First-principles data

RPBE//rev-vdW-DF2 predicts that the reaction MoF5(g) + 5/2 H2O(g) → Mo(s) + 5/4 O2(g) + 5 HF(g) (remark: this method missed its lab check, putting depositions too far uphill) has a reaction energy from total electronic energies of 6.57 eV, a thermodynamic driving force as ΔG of reaction at 200 °C, each gas at 1 bar of 4.85 eV, a thermodynamic driving force as ΔG of reaction at 300 °C, each gas at 1 bar of 4.52 eV and a thermodynamic driving force as ΔG of reaction at 400 °C, each gas at 1 bar of 4.19 eV.
optB88-vdW//rev-vdW-DF2 predicts that the reaction Ru(acac)2(CO)2(g) + 3 AlH3(N(CH3)3)(g) → Ru(s) + 3 AlH2(acac)(g) + 3/2 N(CH3)3(g) + 3/2 HCN(g) + 4 H2(g) (acac: acetylacetonate) (remark: this method missed its lab check, putting depositions too far uphill) has a reaction energy from total electronic energies of -0.71 eV, a thermodynamic driving force as ΔG of reaction at 200 °C, each gas at 1 bar of -5.50 eV, a thermodynamic driving force as ΔG of reaction at 300 °C, each gas at 1 bar of -6.33 eV and a thermodynamic driving force as ΔG of reaction at 400 °C, each gas at 1 bar of -7.17 eV.